Computed values

Sc6NiPd2Zn3 [Cmmm] by MACE-MPA-0 (machine-learned potential) => polycrystalline transverse sound velocity 2.646 km/s, θ_D from elastic constants 334.7 K